Computed values

ScZr5N4 in C2/m, dilute B solute by r2SCAN => B solution enthalpy -1.04 eV, enthalpy of dissolution per B atom at saturation 0.47 eV, change in crystal volume on incorporating a single boron impurity 5.2 Å3